Simulation summary

Task: estimate the DFT-r2SCAN result for recoil-free γ-ray resonance absorption by osmium-189 in Li1 Lu2 O6 Os1 in P2₁/c.
Answer: Os isomer shift relative to a ¹⁸⁹Ir source -0.21 mm/s

Q: What does DFT-r2SCAN give for Ir1 La6 Rh2 Ru1 in R3?
A: The reflectivity at 450 nm is 51 %, the reflectivity at 550 nm is 49 %, the reflectivity at 633 nm is 50 % and the reflectivity at 650 nm is 51 %.